Computed values

Within r2SCAN, SiZrON glass (37.3 at.% Si, 2 at.% Zr, 24.9 at.% O and 35.8 at.% N) (remark: a learned potential made the glass) is found to have a static relative permittivity of 6.98.
Within r2SCAN, indium zinc magnesium gallium oxide glass (In0.56Zn0.2Mg0.19Ga0.05O1.305) (remark: a learned potential made the glass) is found to have a static relative permittivity of 13.5.
Within r2SCAN, B-Y-O glass (cation ratio B:Y = 61:39) (remark: a learned potential made the glass) is found to have a static relative permittivity of 9.96.
Hf-Zr-Si-O glass (cation ratio Hf:Zr:Si = 51:29:20) was studied in r2SCAN (remark: a learned potential made the glass), where its static relative permittivity equals 15.4.